First-principles data

[phonons alone in r²SCAN, at 300 K] rhombohedral LiTi₃C₂O₂ (space group R3̄m, no. 166), spin-orbit: if heavy: phonon-limited electrical resistivity at 300 K = 16.64 μΩ cm, r2SCAN electron mean free path at 300 K, including any spin-orbit correction = 12.9 nm